- InLaGeN2O2 [P3m1]: MACE-MPA-0 (machine-learned potential) energy of formation -1.07 eV per atom